DFT results

formula  space group  method  result  experiment
cesium scandium sulfide (CsScS2)  R-3m  r2SCAN  lattice constant a 3.879 Å; lattice constant c 23.89 Å  -
C15 Co2Ti  Fd-3m  PBEsol  lattice constant a 6.553 Å  a = 6.692 Å (MgCu2 type (C15))